First-principles data

| Compound | Case | Functional | Remark | Barrier for the whole wall to move one step [mJ/m²] | Change in polarization across the wall [μC/cm²] |
|---|---|---|---|---|---|
| 180° DW on (10-10) in wurtzite-type GaP | the zigzag inversion boundary IDB*, at +3% biaxial strain across the polar axis | DFT (PBEsol) | not checked against measurements | 432.4 | 179.5 |